Computed values

Rh6Zn5In [Immm] by DFT-r2SCAN -> R at λ = 450 nm 51 %, R at λ = 550 nm 51 %, R at λ = 633 nm 47 %, R at λ = 650 nm 48 %
La4PdIn3 [P4/mmm] by DFT-r2SCAN -> plasma frequency 3.51 eV, Fermi velocity vF (rms) 4.34 ×10⁵ m/s, product of resistivity and mean free path 20.0 ×10⁻¹⁶ Ω m², min. plasma freq. 3.02 eV, largest principal plasma frequency 3.73 eV, product of resistivity and electron mean free path along the most favourable axis 17.1 ×10⁻¹⁶ Ω m²
TmPdSn [#62] by DFT-r2SCAN -> mean Bader charge on thulium atoms 1.64 e, mean Bader charge on palladium atoms -1.23 e, mean Bader charge on tin atoms -0.41 e
C3H4N4 [#2] by r2SCAN+rVV10 shifted to the HSE06 gap -> static index of refraction (electronic only) 1.81, ion-clamped dielectric constant 3.27, real refractive index (589 nm) 1.86, zero-frequency electronic birefringence Δn(0) 0.532, birefringence (λ = 589 nm) 0.585, νd 19
TaPd2Au [#47] by DFT-r2SCAN -> interband ε2 at 0.5 eV 43, interband ε2 at 0.75 eV 32, interband ε2 at 1 eV 28, interband ε2 at 1.25 eV 20, interband ε2 at 1.5 eV 20, interband ε2 at 2 eV 21
BaSrMg2 [P4/mmm] by DFT-r2SCAN -> reflection dip wavelength λ_dip 650 nm, reflectance at the dip minimum 49 %
Hf4ZrRh5 [P4/mmm] by DFT-r2SCAN -> volume 17 Å^3/atom
Rb2Eu2BiSb [#99] by r2SCAN+rVV10 shifted to the HSE06 gap -> ordinary-ray index of refraction at a wavelength of 589 nm 2.19, refractive index n in the crystallographic c direction at λ = 589 nm 2.44